Computed values

We ran DFT-PBEsol on Al5GaSb2As4 (P3m1, trigonal) (remark: doubtful: the cell and its end members may not have kept one structure) and found that its Ga3SbAs2–Al3SbAs2 mixing energy (P3m1 endmembers as reference) is 8.869 meV per atom.
We ran optB88-vdW on AlGa2SbAs2 (P3m1, trigonal) (remark: doubtful: it includes the strain energy of another functional's geometry) and found that its Ga3SbAs2–Al3SbAs2 mixing energy (P3m1 endmembers as reference) is -3.223 meV per atom.